First-principles data

We ran scalar-relativistic r²SCAN on an isolated Pd⁰–In⁰ atom pair (lowest electronic state found, positive if the In end is positive) and found that its electric dipole moment at an internuclear distance of 0.8 Å is 0.93 D, its electric dipole moment at an internuclear distance of 0.9 Å is -0.70 D, its electric dipole moment at an internuclear distance of 1 Å is -0.91 D, its electric dipole moment at an internuclear distance of 1.1 Å is -0.33 D, its electric dipole moment at an internuclear distance of 1.2 Å is -0.51 D and its electric dipole moment at an internuclear distance of 1.3 Å is -0.21 D.
We ran rev-vdW-DF2 on gaseous InBr3 (from the crystal with space group C2/m, 2 formula units per primitive cell) and found that its dipole moment μ is 0.00 D and its lowest harmonic frequency ω_min is 57 cm^-1.
When gaseous Ni(HCOO)Cl is calculated with ωB97X-D3(BJ), the dipole moment μ is 2.86 D.
When gaseous FeCpH(CO) (name: carbonyl(cyclopentadienyl)hydridoiron) is calculated with ωB97M-V without VV10//ωB97X-D3(BJ), the μ is 1.70 D.
We ran rev-vdW-DF2 on gaseous W(NtBu)2(py)2Cl2 (from the crystal with space group Pna21, 4 formula units per primitive cell) and found that its dipole moment μ is 5.16 D, its mean bond length ⟨d(W–Cl)⟩ is 2.403 Å and its mean bond length ⟨d(W–N)⟩ is 2.110 Å.
When gaseous Hf(OSi(NH2)3)(N(CH3)2)2Cp is calculated with ωB97X-D3(BJ), the dipole moment μ is 1.15 D.
When gaseous MoO(OOSi(OSiH3)3)Cl3 is calculated with ωB97X-D3(BJ), the dipole moment μ is 3.61 D.
We ran rev-vdW-DF2 on gaseous W(C9H14Si)(CO)3 (C9H14Si has SMILES C[Si](C)(C)c1ccccc1) (from the crystal with space group P-1, 2 formula units per primitive cell, hypothetical packing copied from the Mo analogue) and found that its dipole moment μ is 6.44 D and its mean bond length ⟨d(W–C)⟩ is 2.227 Å.
When an isolated Cr⁰–Rh⁰ atom pair (lowest electronic state found, positive if the Rh end is positive) is calculated with scalar-relativistic r²SCAN, the electric dipole moment at an internuclear distance of 0.25 Å is -0.29 D, the electric dipole moment at an internuclear distance of 0.3 Å is 0.90 D, the electric dipole moment at an internuclear distance of 0.35 Å is 0.61 D, the electric dipole moment at an internuclear distance of 0.4 Å is 0.41 D, the electric dipole moment at an internuclear distance of 0.45 Å is 0.50 D and the electric dipole moment at an internuclear distance of 0.5 Å is 1.17 D.
We ran ωB97M-V without VV10//ωB97X-D3(BJ) on gaseous MoCl(PMe3)2 (name: chlorobis(trimethylphosphine)molybdenum) and found that its μ is 7.36 D.
We ran scalar-relativistic r²SCAN on an isolated Na⁰–Sb⁰ atom pair (lowest electronic state found, positive if the Sb end is positive) and found that its electric dipole moment at an internuclear distance of 1.1 Å is -3.97 D, its electric dipole moment at an internuclear distance of 1.2 Å is -4.27 D, its electric dipole moment at an internuclear distance of 1.3 Å is -4.49 D, its electric dipole moment at an internuclear distance of 1.4 Å is -4.64 D, its electric dipole moment at an internuclear distance of 1.5 Å is -4.75 D and its electric dipole moment at an internuclear distance of 1.6 Å is -3.59 D.
When gaseous AgCl(N2) (name: chloro(dinitrogen)silver) is calculated with ωB97M-V without VV10//ωB97X-D3(BJ), the μ is 6.85 D.
When an isolated Co⁰–Zr⁰ atom pair (lowest electronic state found, positive if the Zr end is positive) is calculated with scalar-relativistic r²SCAN, the electric dipole moment at an internuclear distance of 1.2 Å is 2.56 D, the electric dipole moment at an internuclear distance of 1.3 Å is 2.57 D, the electric dipole moment at an internuclear distance of 1.4 Å is 1.60 D, the electric dipole moment at an internuclear distance of 1.5 Å is 1.72 D, the electric dipole moment at an internuclear distance of 1.6 Å is 1.80 D and the electric dipole moment at an internuclear distance of 1.8 Å is 1.95 D.
We ran PBE0-D3(BJ) on gaseous SiH3I and found that its dipole moment μ is 1.17 D, its HOMO level is -7.75 eV, its calculated ΔE_HOMO-LUMO is 6.81 eV, its zero-point correction is 66.1 kJ mol⁻¹ and its S° at 298 K is 271 J/(mol K).
When an isolated pair of neutral K and Co atoms (lowest electronic state found, positive if the Co end is positive) is calculated with scalar-relativistic r²SCAN, the electric dipole moment at an internuclear distance of 1.1 Å is 1.67 D, the electric dipole moment at an internuclear distance of 1.2 Å is 1.12 D, the electric dipole moment at an internuclear distance of 1.3 Å is 0.43 D, the electric dipole moment at an internuclear distance of 1.4 Å is -0.33 D, the electric dipole moment at an internuclear distance of 1.5 Å is -1.11 D and the electric dipole moment at an internuclear distance of 1.6 Å is -4.94 D.
When an isolated pair of neutral H and S atoms (lowest electronic state found, positive if the S end is positive) is calculated with scalar-relativistic r²SCAN, the electric dipole moment at an internuclear distance of 0.05 Å is -0.21 D, the electric dipole moment at an internuclear distance of 0.07 Å is -0.36 D, the electric dipole moment at an internuclear distance of 0.1 Å is -0.53 D, the electric dipole moment at an internuclear distance of 0.125 Å is -0.60 D, the electric dipole moment at an internuclear distance of 0.15 Å is -0.62 D and the electric dipole moment at an internuclear distance of 0.2 Å is -0.56 D.
We ran ωB97M-V without VV10//ωB97X-D3(BJ) on gaseous AlH(vinyl) (name: hydrido(vinyl)aluminium) and found that its μ is 0.70 D.
We ran scalar-relativistic r²SCAN on an isolated C⁰–Zr⁰ atom pair (lowest electronic state found, positive if the Zr end is positive) and found that its electric dipole moment at an internuclear distance of 0.4 Å is 0.16 D, its electric dipole moment at an internuclear distance of 0.45 Å is 0.39 D, its electric dipole moment at an internuclear distance of 0.5 Å is 0.61 D, its electric dipole moment at an internuclear distance of 0.6 Å is 1.25 D, its electric dipole moment at an internuclear distance of 0.7 Å is -0.60 D and its electric dipole moment at an internuclear distance of 0.8 Å is 0.06 D.
We ran PBE0-D3(BJ) on gaseous LiI and found that its electric dipole moment is 7.27 D, its energy of the highest occupied molecular orbital is -6.36 eV, its calculated E_gap (HOMO-LUMO) is 4.84 eV, its ZPE correction to the electronic energy is 3.0 kJ mol⁻¹, its standard molar entropy S°_m(298 K) is 232 J/(mol K) and its harmonic wavenumber of the strongest infrared band is 501 cm^-1.
We ran scalar-relativistic r²SCAN on an isolated Cs⁰–Ir⁰ atom pair (lowest electronic state found, positive if the Ir end is positive) and found that its electric dipole moment at an internuclear distance of 0.9 Å is 3.19 D, its electric dipole moment at an internuclear distance of 1 Å is -1.18 D, its electric dipole moment at an internuclear distance of 1.1 Å is -1.21 D, its electric dipole moment at an internuclear distance of 1.2 Å is -0.50 D, its electric dipole moment at an internuclear distance of 1.3 Å is -0.02 D and its electric dipole moment at an internuclear distance of 1.4 Å is 0.16 D.
We ran PBE0-D3(BJ) on gaseous InMe2(dmp) (dmp: 3-dimethylaminopropyl) and found that its electric dipole moment is 3.26 D, its energy of the highest occupied molecular orbital is -6.17 eV, its calculated E_gap (HOMO-LUMO) is 5.82 eV, its ZPE correction to the electronic energy is 626.5 kJ mol⁻¹, its standard molar entropy S°_m(298 K) is 488 J/(mol K) and its harmonic wavenumber of the strongest infrared band is 3003 cm^-1.
When gaseous PbCl3 (name: lead trichloride) is calculated with ωB97M-V without VV10//ωB97X-D3(BJ), the μ is 2.53 D.
We ran scalar-relativistic r²SCAN on an isolated Mg⁰–Se⁰ atom pair (lowest electronic state found, positive if the Se end is positive) and found that its electric dipole moment at an internuclear distance of 0.5 Å is 2.61 D, its electric dipole moment at an internuclear distance of 0.6 Å is 1.95 D, its electric dipole moment at an internuclear distance of 0.7 Å is 0.86 D, its electric dipole moment at an internuclear distance of 0.8 Å is 0.11 D, its electric dipole moment at an internuclear distance of 0.9 Å is -0.39 D and its electric dipole moment at an internuclear distance of 1 Å is -0.79 D.
We ran ωB97M-V without VV10//ωB97X-D3(BJ) on gaseous OsOF3 (name: trifluorooxoosmium) and found that its μ is 1.14 D.